Relaxed structures from a DFT study of chd adsorbed on Ir(111) precovered with 6.8 Cl per nm²

They can include metastable forms and reference structures, such as a clean host or a free molecule. Learned potentials proposed many of the starting structures, and made any amorphous part.

A slab (C6Cl7H8Ir96), relaxed in rev-vdW-DF2 with the first 64 atoms held:
117
Lattice="10.9144 0 0 -5.4572 9.4522 0 0 0 30" pbc="T T F"
Ir 1.364 0.788 6
Ir 4.093 0.788 6
Ir 6.822 0.788 6
Ir 9.55 0.788 6
Ir 0 3.151 6
Ir 2.729 3.151 6
Ir 5.457 3.151 6
Ir 8.186 3.151 6
Ir -1.364 5.514 6
Ir 1.364 5.514 6
Ir 4.093 5.514 6
Ir 6.822 5.514 6
Ir -2.729 7.877 6
Ir 0 7.877 6
Ir 2.729 7.877 6
Ir 5.457 7.877 6
Ir 0 0 8.228
Ir 2.729 0 8.228
Ir 5.457 0 8.228
Ir 8.186 0 8.228
Ir -1.364 2.363 8.228
Ir 1.364 2.363 8.228
Ir 4.093 2.363 8.228
Ir 6.822 2.363 8.228
Ir -2.729 4.726 8.228
Ir 0 4.726 8.228
Ir 2.729 4.726 8.228
Ir 5.457 4.726 8.228
Ir -4.093 7.089 8.228
Ir -1.364 7.089 8.228
Ir 1.364 7.089 8.228
Ir 4.093 7.089 8.228
Ir 0 1.575 10.456
Ir 2.729 1.575 10.456
Ir 5.457 1.575 10.456
Ir 8.186 1.575 10.456
Ir -1.364 3.938 10.456
Ir 1.364 3.938 10.456
Ir 4.093 3.938 10.456
Ir 6.822 3.938 10.456
Ir -2.729 6.301 10.456
Ir 0 6.301 10.456
Ir 2.729 6.301 10.456
Ir 5.457 6.301 10.456
Ir -4.093 8.665 10.456
Ir -1.364 8.665 10.456
Ir 1.364 8.665 10.456
Ir 4.093 8.665 10.456
Ir 1.364 0.788 12.684
Ir 4.093 0.788 12.684
Ir 6.822 0.788 12.684
Ir 9.55 0.788 12.684
Ir 0 3.151 12.684
Ir 2.729 3.151 12.684
Ir 5.457 3.151 12.684
Ir 8.186 3.151 12.684
Ir -1.364 5.514 12.684
Ir 1.364 5.514 12.684
Ir 4.093 5.514 12.684
Ir 6.822 5.514 12.684
Ir -2.729 7.877 12.684
Ir 0 7.877 12.684
Ir 2.729 7.877 12.684
Ir 5.457 7.877 12.684
Ir 0.018 0 14.93
Ir 1.373 2.348 14.93
Ir -1.352 2.356 14.872
Ir 4.094 2.389 14.886
Ir 6.802 2.352 14.898
Ir -2.728 4.748 14.898
Ir 0.004 4.735 14.936
Ir 2.723 4.733 14.936
Ir 5.449 4.731 14.923
Ir -1.345 7.093 14.917
Ir 4.084 7.09 14.936
Ir 6.8 7.075 14.886
Ir -2.714 9.444 14.872
Ir 0.007 9.433 14.917
Ir 2.723 9.444 14.935
Ir 1.388 7.075 14.999
Ir 2.754 1.573 17.045
Ir 8.166 1.573 17.037
Ir -1.372 3.956 17.037
Ir -4.078 8.644 17.045
Ir -1.325 8.642 17.03
Ir 0.057 1.542 17.117
Ir 5.467 1.608 17.064
Ir 1.349 3.915 17.078
Ir 4.099 3.941 17.145
Ir 6.802 3.95 17.059
Ir -2.751 6.277 17.064
Ir 5.458 6.295 17.145
Ir 4.105 8.689 17.077
Ir -0.002 6.279 17.167
Ir 1.383 8.678 17.167
Ir 2.762 6.282 17.292
Cl 4.105 1.045 19.029
Cl 8.167 3.162 19.007
Cl -2.944 7.741 19.029
Cl 10.037 0.221 19.215
Cl 0.738 3.017 19.217
C 3.755 4.112 19.253
C 2.959 5.357 19.326
C 5.14 6.511 19.254
C 3.663 6.577 19.327
H 3.133 3.247 19.49
Cl -0.268 6.151 19.478
H 5.577 7.483 19.489
Cl 1.361 8.973 19.478
H 1.942 5.33 19.726
H 3.178 7.471 19.727
H 5.634 3.27 19.923
H 6.809 5.303 19.913
C 4.98 4.12 20.161
C 5.747 5.445 20.158
H 4.599 3.919 21.18
H 5.741 5.876 21.178

A slab (C6Cl7H8Ir96), relaxed in rev-vdW-DF2 with the first 64 atoms held:
117
Lattice="10.9144 0 0 -5.4572 9.4522 0 0 0 30" pbc="T T F"
Ir 1.364 0.788 6
Ir 4.093 0.788 6
Ir 6.822 0.788 6
Ir 9.55 0.788 6
Ir 0 3.151 6
Ir 2.729 3.151 6
Ir 5.457 3.151 6
Ir 8.186 3.151 6
Ir -1.364 5.514 6
Ir 1.364 5.514 6
Ir 4.093 5.514 6
Ir 6.822 5.514 6
Ir -2.729 7.877 6
Ir 0 7.877 6
Ir 2.729 7.877 6
Ir 5.457 7.877 6
Ir 0 0 8.228
Ir 2.729 0 8.228
Ir 5.457 0 8.228
Ir 8.186 0 8.228
Ir -1.364 2.363 8.228
Ir 1.364 2.363 8.228
Ir 4.093 2.363 8.228
Ir 6.822 2.363 8.228
Ir -2.729 4.726 8.228
Ir 0 4.726 8.228
Ir 2.729 4.726 8.228
Ir 5.457 4.726 8.228
Ir -4.093 7.089 8.228
Ir -1.364 7.089 8.228
Ir 1.364 7.089 8.228
Ir 4.093 7.089 8.228
Ir 0 1.575 10.456
Ir 2.729 1.575 10.456
Ir 5.457 1.575 10.456
Ir 8.186 1.575 10.456
Ir -1.364 3.938 10.456
Ir 1.364 3.938 10.456
Ir 4.093 3.938 10.456
Ir 6.822 3.938 10.456
Ir -2.729 6.301 10.456
Ir 0 6.301 10.456
Ir 2.729 6.301 10.456
Ir 5.457 6.301 10.456
Ir -4.093 8.665 10.456
Ir -1.364 8.665 10.456
Ir 1.364 8.665 10.456
Ir 4.093 8.665 10.456
Ir 1.364 0.788 12.684
Ir 4.093 0.788 12.684
Ir 6.822 0.788 12.684
Ir 9.55 0.788 12.684
Ir 0 3.151 12.684
Ir 2.729 3.151 12.684
Ir 5.457 3.151 12.684
Ir 8.186 3.151 12.684
Ir -1.364 5.514 12.684
Ir 1.364 5.514 12.684
Ir 4.093 5.514 12.684
Ir 6.822 5.514 12.684
Ir -2.729 7.877 12.684
Ir 0 7.877 12.684
Ir 2.729 7.877 12.684
Ir 5.457 7.877 12.684
Ir 2.718 0.007 14.93
Ir 5.471 0.003 14.929
Ir 1.352 2.362 14.911
Ir 4.101 2.365 14.862
Ir 6.845 2.367 14.888
Ir -2.712 4.725 14.945
Ir -0.002 4.729 14.932
Ir 2.721 4.749 14.903
Ir 5.458 4.739 14.931
Ir -4.068 7.072 14.887
Ir -1.358 7.099 14.94
Ir 4.086 7.082 14.894
Ir -5.456 9.45 14.883
Ir 2.751 9.438 14.9
Ir -1.359 2.369 14.959
Ir 1.336 7.082 14.981
Ir 5.48 1.605 17.034
Ir 1.359 3.946 17.044
Ir 4.085 3.985 17.034
Ir -4.066 8.652 17.038
Ir 4.097 8.655 17.015
Ir 2.717 1.561 17.052
Ir 8.214 1.556 17.097
Ir 6.85 3.941 17.095
Ir 5.486 6.266 17.07
Ir -1.357 8.715 17.102
Ir 1.379 8.679 17.101
Ir 0.009 1.549 17.156
Ir -1.363 3.929 17.169
Ir -2.708 6.302 17.154
Ir 2.729 6.316 17.167
Ir -0.022 6.307 17.279
Cl 2.602 3.276 19.004
Cl 5.579 7.751 18.953
Cl 7.674 0.266 19.144
Cl 5.861 2.983 19.097
Cl 3.849 0.173 19.301
C -0.976 4.152 19.261
C -0.173 5.388 19.303
C -2.356 6.544 19.263
C -0.87 6.614 19.327
Cl 0.147 1.234 19.485
H -0.358 3.283 19.483
Cl 2.871 6.414 19.505
H -2.798 7.518 19.488
H 0.846 5.352 19.696
H -0.387 7.499 19.744
H 6.909 5.293 19.893
H 8.148 3.289 20.109
C -2.143 4.184 20.234
C -2.96 5.479 20.176
H -1.685 4.086 21.237
H -3.007 5.931 21.186

A slab (C6Cl7H8Ir96), relaxed in rev-vdW-DF2 with the first 64 atoms held:
117
Lattice="10.9144 0 0 -5.4572 9.4522 0 0 0 30" pbc="T T F"
Ir 1.364 0.788 6
Ir 4.093 0.788 6
Ir 6.822 0.788 6
Ir 9.55 0.788 6
Ir 0 3.151 6
Ir 2.729 3.151 6
Ir 5.457 3.151 6
Ir 8.186 3.151 6
Ir -1.364 5.514 6
Ir 1.364 5.514 6
Ir 4.093 5.514 6
Ir 6.822 5.514 6
Ir -2.729 7.877 6
Ir 0 7.877 6
Ir 2.729 7.877 6
Ir 5.457 7.877 6
Ir 0 0 8.228
Ir 2.729 0 8.228
Ir 5.457 0 8.228
Ir 8.186 0 8.228
Ir -1.364 2.363 8.228
Ir 1.364 2.363 8.228
Ir 4.093 2.363 8.228
Ir 6.822 2.363 8.228
Ir -2.729 4.726 8.228
Ir 0 4.726 8.228
Ir 2.729 4.726 8.228
Ir 5.457 4.726 8.228
Ir -4.093 7.089 8.228
Ir -1.364 7.089 8.228
Ir 1.364 7.089 8.228
Ir 4.093 7.089 8.228
Ir 0 1.575 10.456
Ir 2.729 1.575 10.456
Ir 5.457 1.575 10.456
Ir 8.186 1.575 10.456
Ir -1.364 3.938 10.456
Ir 1.364 3.938 10.456
Ir 4.093 3.938 10.456
Ir 6.822 3.938 10.456
Ir -2.729 6.301 10.456
Ir 0 6.301 10.456
Ir 2.729 6.301 10.456
Ir 5.457 6.301 10.456
Ir -4.093 8.665 10.456
Ir -1.364 8.665 10.456
Ir 1.364 8.665 10.456
Ir 4.093 8.665 10.456
Ir 1.364 0.788 12.684
Ir 4.093 0.788 12.684
Ir 6.822 0.788 12.684
Ir 9.55 0.788 12.684
Ir 0 3.151 12.684
Ir 2.729 3.151 12.684
Ir 5.457 3.151 12.684
Ir 8.186 3.151 12.684
Ir -1.364 5.514 12.684
Ir 1.364 5.514 12.684
Ir 4.093 5.514 12.684
Ir 6.822 5.514 12.684
Ir -2.729 7.877 12.684
Ir 0 7.877 12.684
Ir 2.729 7.877 12.684
Ir 5.457 7.877 12.684
Ir 1.365 2.346 14.936
Ir -1.355 2.389 14.889
Ir 4.095 2.358 14.871
Ir 6.852 2.352 14.9
Ir -2.709 4.73 14.924
Ir 0.022 4.73 14.94
Ir 2.734 4.736 14.94
Ir 5.467 4.746 14.902
Ir -4.069 7.075 14.884
Ir -1.345 7.09 14.933
Ir 4.082 7.09 14.915
Ir -2.738 9.45 14.925
Ir 0.019 9.441 14.932
Ir 2.734 9.432 14.919
Ir 5.452 9.446 14.869
Ir 1.348 7.072 15.001
Ir 5.496 1.572 17.034
Ir 4.116 3.953 17.038
Ir 4.066 8.64 17.026
Ir -4.093 8.65 17.036
Ir 2.703 1.538 17.105
Ir -0.002 1.576 17.057
Ir 8.199 1.606 17.065
Ir 1.403 3.907 17.089
Ir 6.862 3.95 17.065
Ir -2.713 6.298 17.14
Ir 5.497 6.273 17.065
Ir -1.366 8.684 17.074
Ir -1.352 3.946 17.151
Ir 2.749 6.279 17.176
Ir 1.367 8.68 17.17
Ir -0.021 6.288 17.286
Cl 9.555 1.081 19.045
Cl 5.489 3.166 19.007
Cl 5.66 7.763 19.012
Cl 3.578 0.282 19.186
C -2.409 6.537 19.248
Cl 1.985 3.101 19.263
C -1.016 4.144 19.259
C -0.223 5.393 19.327
C -0.932 6.611 19.321
H -0.391 3.283 19.499
Cl 3.014 6.185 19.485
H -2.851 7.508 19.475
Cl 1.373 8.994 19.479
H 0.791 5.37 19.733
H -0.451 7.509 19.716
H 8.023 3.297 19.926
H 6.84 5.327 19.914
C -2.242 4.152 20.165
C -3.013 5.474 20.159
H -1.863 3.952 21.186
H -3.006 5.908 21.177

A slab (C6Cl7H8Ir96), relaxed in rev-vdW-DF2 with the first 64 atoms held:
117
Lattice="10.9144 0 0 -5.4572 9.4522 0 0 0 30" pbc="T T F"
Ir 1.364 0.788 6
Ir 4.093 0.788 6
Ir 6.822 0.788 6
Ir 9.55 0.788 6
Ir 0 3.151 6
Ir 2.729 3.151 6
Ir 5.457 3.151 6
Ir 8.186 3.151 6
Ir -1.364 5.514 6
Ir 1.364 5.514 6
Ir 4.093 5.514 6
Ir 6.822 5.514 6
Ir -2.729 7.877 6
Ir 0 7.877 6
Ir 2.729 7.877 6
Ir 5.457 7.877 6
Ir 0 0 8.228
Ir 2.729 0 8.228
Ir 5.457 0 8.228
Ir 8.186 0 8.228
Ir -1.364 2.363 8.228
Ir 1.364 2.363 8.228
Ir 4.093 2.363 8.228
Ir 6.822 2.363 8.228
Ir -2.729 4.726 8.228
Ir 0 4.726 8.228
Ir 2.729 4.726 8.228
Ir 5.457 4.726 8.228
Ir -4.093 7.089 8.228
Ir -1.364 7.089 8.228
Ir 1.364 7.089 8.228
Ir 4.093 7.089 8.228
Ir 0 1.575 10.456
Ir 2.729 1.575 10.456
Ir 5.457 1.575 10.456
Ir 8.186 1.575 10.456
Ir -1.364 3.938 10.456
Ir 1.364 3.938 10.456
Ir 4.093 3.938 10.456
Ir 6.822 3.938 10.456
Ir -2.729 6.301 10.456
Ir 0 6.301 10.456
Ir 2.729 6.301 10.456
Ir 5.457 6.301 10.456
Ir -4.093 8.665 10.456
Ir -1.364 8.665 10.456
Ir 1.364 8.665 10.456
Ir 4.093 8.665 10.456
Ir 1.364 0.788 12.684
Ir 4.093 0.788 12.684
Ir 6.822 0.788 12.684
Ir 9.55 0.788 12.684
Ir 0 3.151 12.684
Ir 2.729 3.151 12.684
Ir 5.457 3.151 12.684
Ir 8.186 3.151 12.684
Ir -1.364 5.514 12.684
Ir 1.364 5.514 12.684
Ir 4.093 5.514 12.684
Ir 6.822 5.514 12.684
Ir -2.729 7.877 12.684
Ir 0 7.877 12.684
Ir 2.729 7.877 12.684
Ir 5.457 7.877 12.684
Ir 5.441 0.003 14.947
Ir 8.18 0.011 14.861
Ir -1.361 2.368 14.947
Ir 1.364 2.356 14.866
Ir 4.118 2.361 14.887
Ir 6.83 2.371 14.942
Ir -2.718 4.716 14.925
Ir 0.004 4.721 14.918
Ir 2.746 4.733 14.872
Ir 1.353 7.102 14.889
Ir 4.1 7.077 14.921
Ir -2.72 9.436 14.927
Ir 5.457 9.43 14.882
Ir 5.481 4.724 14.961
Ir -4.067 7.064 14.98
Ir -1.356 7.074 14.95
Ir 2.75 1.563 17.02
Ir 1.374 3.915 17.013
Ir 1.367 8.692 17.042
Ir 4.071 8.663 17.025
Ir 0.01 1.551 17.08
Ir 5.454 1.591 17.141
Ir 8.198 1.575 17.08
Ir 4.121 3.954 17.063
Ir 0.048 6.326 17.076
Ir 2.72 6.312 17.056
Ir 5.429 6.311 17.146
Ir -4.112 8.659 17.093
Ir -1.312 3.906 17.153
Ir 6.86 3.921 17.203
Ir -2.725 6.244 17.209
Ir -1.392 8.646 17.156
Cl 8.156 0.047 19.042
Cl 2.686 3.251 18.979
Cl 0.711 0.461 19.142
Cl 1.463 6.383 19.155
C -1.024 4.179 19.259
C 7.092 4.312 19.323
C -1.661 5.495 19.27
C -3.077 5.603 19.29
Cl 5.309 1.669 19.435
H 0.056 4.244 19.425
Cl 4.905 6.62 19.424
Cl -1.641 8.587 19.466
H 6.041 4.452 19.598
H -1.084 6.375 19.554
H -3.519 6.489 19.755
H 9.509 2.148 19.861
C -1.66 3.166 20.185
H 7.237 2.391 20.334
C 7.748 3.357 20.323
H -1.176 3.287 21.172
H 7.528 3.816 21.307

A slab (C6Cl7H8Ir96), relaxed in rev-vdW-DF2 with the first 64 atoms held:
117
Lattice="10.9144 0 0 -5.4572 9.4522 0 0 0 30" pbc="T T F"
Ir 1.364 0.788 6
Ir 4.093 0.788 6
Ir 6.822 0.788 6
Ir 9.55 0.788 6
Ir 0 3.151 6
Ir 2.729 3.151 6
Ir 5.457 3.151 6
Ir 8.186 3.151 6
Ir -1.364 5.514 6
Ir 1.364 5.514 6
Ir 4.093 5.514 6
Ir 6.822 5.514 6
Ir -2.729 7.877 6
Ir 0 7.877 6
Ir 2.729 7.877 6
Ir 5.457 7.877 6
Ir 0 0 8.228
Ir 2.729 0 8.228
Ir 5.457 0 8.228
Ir 8.186 0 8.228
Ir -1.364 2.363 8.228
Ir 1.364 2.363 8.228
Ir 4.093 2.363 8.228
Ir 6.822 2.363 8.228
Ir -2.729 4.726 8.228
Ir 0 4.726 8.228
Ir 2.729 4.726 8.228
Ir 5.457 4.726 8.228
Ir -4.093 7.089 8.228
Ir -1.364 7.089 8.228
Ir 1.364 7.089 8.228
Ir 4.093 7.089 8.228
Ir 0 1.575 10.456
Ir 2.729 1.575 10.456
Ir 5.457 1.575 10.456
Ir 8.186 1.575 10.456
Ir -1.364 3.938 10.456
Ir 1.364 3.938 10.456
Ir 4.093 3.938 10.456
Ir 6.822 3.938 10.456
Ir -2.729 6.301 10.456
Ir 0 6.301 10.456
Ir 2.729 6.301 10.456
Ir 5.457 6.301 10.456
Ir -4.093 8.665 10.456
Ir -1.364 8.665 10.456
Ir 1.364 8.665 10.456
Ir 4.093 8.665 10.456
Ir 1.364 0.788 12.684
Ir 4.093 0.788 12.684
Ir 6.822 0.788 12.684
Ir 9.55 0.788 12.684
Ir 0 3.151 12.684
Ir 2.729 3.151 12.684
Ir 5.457 3.151 12.684
Ir 8.186 3.151 12.684
Ir -1.364 5.514 12.684
Ir 1.364 5.514 12.684
Ir 4.093 5.514 12.684
Ir 6.822 5.514 12.684
Ir -2.729 7.877 12.684
Ir 0 7.877 12.684
Ir 2.729 7.877 12.684
Ir 5.457 7.877 12.684
Ir 0 0.018 14.912
Ir 8.209 0.007 14.948
Ir -1.362 2.367 14.888
Ir 1.397 2.358 14.905
Ir 4.102 2.384 14.899
Ir 6.8 2.351 14.912
Ir 0.008 4.72 14.888
Ir 8.187 4.721 14.888
Ir -4.077 7.074 14.912
Ir -1.362 7.114 14.902
Ir 1.355 7.074 14.912
Ir 4.095 7.08 14.894
Ir -2.738 9.444 14.899
Ir 0.029 9.442 14.905
Ir 2.731 4.739 14.975
Ir 5.464 4.734 14.974
Ir 2.731 1.574 17.049
Ir -1.362 3.93 17.001
Ir 0.021 1.576 17.1
Ir 5.475 1.571 17.06
Ir 8.187 1.563 17.117
Ir 1.378 3.924 17.103
Ir 6.824 3.922 17.111
Ir -2.719 6.306 17.086
Ir -0.013 6.297 17.076
Ir 2.703 6.3 17.119
Ir 5.48 6.28 17.092
Ir 1.378 8.646 17.104
Ir -4.063 8.674 17.078
Ir -1.357 8.655 17.06
Ir 4.109 8.702 17.062
Ir 4.1 3.957 17.173
Cl 4.121 0.718 19.021
Cl 5.572 7.885 19.035
Cl 7.704 2.826 19.145
Cl -1.378 6.042 19.121
Cl 0.527 2.821 19.154
Cl 2.08 7.559 19.183
Cl 4.087 4.079 19.502
H 5.959 5.795 21.073
H -1.05 4.29 21.416
H -3.133 7.411 21.478
C 6.869 5.494 21.596
C -3.04 6.371 21.804
H 6.071 3.503 22.073
C 6.967 4.128 22.082
H -0.947 6.561 22.292
C -1.517 4.464 22.409
C 8.155 3.626 22.486
C -1.821 5.957 22.581
H 8.239 2.582 22.798
H -0.772 4.136 23.15
H -2.004 6.178 23.653
